Computed values

[scalar-relativistic MP2] an isolated pair of neutral Li and In atoms, lowest electronic state found, head-on collision, by centre-of-mass energy (remark: not checked against measurements): minimum approach distance at an energy of 1 eV = 1.919 Å, minimum approach distance at an energy of 3 eV = 1.655 Å, minimum approach distance at an energy of 10 eV = 1.315 Å, minimum approach distance at an energy of 30 eV = 1.023 Å, minimum approach distance at an energy of 100 eV = 0.749 Å, minimum approach distance at an energy of 300 eV = 0.519 Å
[scalar-relativistic ωB97M-V] an isolated pair of neutral Cu and Pb atoms, lowest electronic state found, head-on collision, by centre-of-mass energy (remark: not checked against measurements): minimum approach distance at an energy of 1000 eV = 0.672 Å, minimum approach distance at an energy of 3000 eV = 0.4952 Å
[scalar-relativistic r²SCAN] isolated Mg⁰–Zn⁰ atom pair, lowest electronic state found, head-on collision, vs. center-of-mass energy (remark: not checked against measurements): minimum approach distance at an energy of 1 eV = 2.210 Å, minimum approach distance at an energy of 3 eV = 1.893 Å, minimum approach distance at an energy of 10 eV = 1.485 Å, minimum approach distance at an energy of 30 eV = 1.160 Å, minimum approach distance at an energy of 100 eV = 0.885 Å, minimum approach distance at an energy of 300 eV = 0.666 Å
[scalar-relativistic MP2] isolated Pd⁰–Hf⁰ atom pair, lowest electronic state found, head-on collision, vs. center-of-mass energy (remark: not checked against measurements): minimum approach distance at an energy of 300 eV = 0.940 Å, minimum approach distance at an energy of 1000 eV = 0.716 Å, minimum approach distance at an energy of 3000 eV = 0.529 Å
[scalar-relativistic ωB97M-V] isolated Na⁰–Se⁰ atom pair, lowest electronic state found, head-on collision, vs. center-of-mass energy (remark: not checked against measurements): minimum approach distance at an energy of 1 eV = 1.833 Å, minimum approach distance at an energy of 3 eV = 1.703 Å, minimum approach distance at an energy of 10 eV = 1.459 Å, minimum approach distance at an energy of 30 eV = 1.171 Å, minimum approach distance at an energy of 100 eV = 0.891 Å, minimum approach distance at an energy of 300 eV = 0.676 Å
[scalar-relativistic LDA] isolated Na⁰–Tl⁰ atom pair, lowest electronic state found, head-on collision, vs. center-of-mass energy (remark: not checked against measurements): minimum approach distance at an energy of 300 eV = 0.782 Å, minimum approach distance at an energy of 1000 eV = 0.550 Å, minimum approach distance at an energy of 3000 eV = 0.3783 Å
[scalar-relativistic ωB97M-V] isolated Si⁰–Zn⁰ atom pair, lowest electronic state found, head-on collision, vs. center-of-mass energy (remark: not checked against measurements): minimum approach distance at an energy of 1 eV = 1.841 Å, minimum approach distance at an energy of 3 eV = 1.685 Å, minimum approach distance at an energy of 10 eV = 1.440 Å, minimum approach distance at an energy of 30 eV = 1.172 Å, minimum approach distance at an energy of 100 eV = 0.895 Å, minimum approach distance at an energy of 300 eV = 0.687 Å
[scalar-relativistic r²SCAN] isolated Mo⁰–Tc⁰ atom pair, lowest electronic state found, head-on collision, vs. center-of-mass energy (remark: not checked against measurements; r2SCAN's free Tc atom has a configuration that isn't the lowest in CCSD(T)): minimum approach distance at an energy of 1 eV = 1.637 Å, minimum approach distance at an energy of 3 eV = 1.583 Å, minimum approach distance at an energy of 10 eV = 1.474 Å, minimum approach distance at an energy of 30 eV = 1.319 Å, minimum approach distance at an energy of 100 eV = 1.107 Å, minimum approach distance at an energy of 300 eV = 0.902 Å